Compound & Symmetry & Case & Theory & Average DOS within approximately ±0.4 eV of the Fermi level [states/eV per atom] \\
\hline
HfMoAs & P31m & - & HSE12s & 0.314 \\
tetragonal MgY2Sn9 & P4/mmm, No. 123 & neutral interstitial H (H_i), cell size N_atoms = 24 & HSE06 & 0.411 \\